NiSi₂Y₆ in P-62m, #189; DFT-PBEsol; calculated band gap 0.0 eV
Mg3Y3Rh2Zn in P31m, Ti substituting for Y, 1 in 9; DFT-PBEsol; substitution energy 1.3 eV
Pt3Ag in C2/m, neutral O interstitial, 36-atom cell; SG4; N(E) within ~0.4 eV of EF 1.045 states/eV per atom
C₃GaHf₄ in P6₃/mmc, #194, Si incorporated on the C sublattice (site 2 of 2), 1/18 substitution; DFT-PBEsol; substitution energy 2.9 eV